Simulation summary

According to DFT-LDA, Ni4SiGe3 in Pm, no. 6 has a minimum distance from Ge to its nearest neighbors of 2.297 Å and a longest Ge–X distance (X = first-shell neighbor) of 2.789 Å. Experimentally, unstrained SiO2 (phase not stated) has a band gap of 9.0 eV (indirect). According to HSE, silica in C222_1, no. 20 ((100)-plane biaxial strain: -4.5%, cell clamped out of plane) has a theoretical bandgap energy of 7.62 eV. According to revPBE, TaNb in Cmmm, no. 65 has an average volume per atom of 18.5 Å3/atom. At the WC level, antimony in Pm-3m, no. 221 (at 1.5 GPa) shows a mean density of states in a window of roughly ±0.2 eV centred on EF of 0.490 states/eV per atom and an average Fermi velocity of 15.91 10⁵ m/s. According to r²SCAN, L12 Fe3Ga in Pm-3m has a net spin moment of 1.80 μB/atom. According to GGA-PBEsol, InGaAl2P4 in R3m, no. 160 has an average volume per atom of 21.5 Å3/atom. Experiment gives Zr2Zn (I4/mmm) a = 3.3, c = 11.26 Å (MoSi2 type). At the GGA-PBE level, Zr2Zn in I4/mmm, no. 139 shows a theoretical density of 6.678 g cm⁻³, an average nearest-neighbor distance of 2.933 Å, an a of 3.288 Å, a c-axis lattice parameter of 11.40 Å and a mean distance between the zirconium site and the 12 closest atoms of 3.123 Å. According to GGA-PBEsol, bismuth indate in R32, no. 155 has a heat of formation of -1.41 eV/atom. According to GGA-PBEsol, CSiO4 in P6_3, no. 173 has an electron band mass of 0.59 m0. At the rev-vdW-DF2 level, Ge2SbScTe5 in P3m1, no. 156 shows an average volume per atom of 29.1 Å3/atom. According to PBEsol+D3(BJ), SiPCl in P1 (-1.6% uniaxial strain along [001]) (remark: doubtful) has an electron band mass of 0.63 m0. At the DFT-LDA level, VWS2Se2 in P-6m2, no. 187 shows a mean density of states in a window of roughly ±0.2 eV centred on EF of 0.423 states/eV per atom, a degree of spin polarisation around EF of -3.76 % and a maximum local spin moment of 0.481 μB. According to DFT-LDA, Ge2CO2 in I-4m2, no. 119 (-0.8% (001) biaxial strain) has a theoretical bandgap energy of 1.79 eV. According to GGA-PBE, RuIrSi4 in R-3m, no. 166 has an average volume per atom of 15.4 Å3/atom. According to PET-OMat-S (machine-learned potential), Zn8Se7Te in R3m, no. 160 (+1.5% uniaxial deformation along [0001]) has an elastic strain energy of 1.553 meV atom⁻¹ and a tension-positive uniaxial stress of 1.348 GPa. At the GGA-PBE level, Lu4Ni7Ge6 in Im-3m shows a heat of formation of -0.67 eV/atom. At the MACE-MPA-0 (machine-learned potential) level, wurtzite indium antimonide (at 0.5 GPa) shows a frequency of the lowest Γ-point optical mode (negative values denote imaginary frequencies) of 34.23 cm⁻¹. According to PBE+U, Fe11ZnO16 in P-4m2, no. 115 has a heat of formation of -1.66 eV/atom. At the revPBE level, klockmannite copper(II) selenide shows a mean density of states in a window of roughly ±0.4 eV centred on EF of 0.314 states/eV per atom. According to MACE-MPA-0 (machine-learned potential), TiSn3S8 in R-3m, no. 166 has a C44 of 22.89 GPa, a Poisson's ratio (Voigt–Reuss–Hill average) of 0.267, a polycrystalline longitudinal elastic wave velocity vl of 4.580 km s⁻¹, a shear sound speed (polycrystalline) of 2.582 km s⁻¹ and a θD^el of 301.1 K. At the PBE+D3(BJ) level, CuSnO2 in P4mm, no. 99 (remark: doubtful) shows a theoretical density of 5.742 g cm⁻³ and a c-axis lattice parameter of 4.220 Å. According to SevenNet-0 (machine-learned potential), NbSi7C8 in P3m1, no. 156 has an average volume per atom of 10.9 Å3/atom. At the GGA-PBE level, KBa4Sb3O in I4/mcm (-2.25% biaxial strain in the (010) plane) shows an elastic strain energy of 6.215 meV atom⁻¹ and a direction-averaged in-plane stress σip (positive for tension) of -1.230 GPa. At the GGA-PBE level, LuNiAl4 in Cmcm, no. 63 shows a heat of formation of -0.52 eV/atom.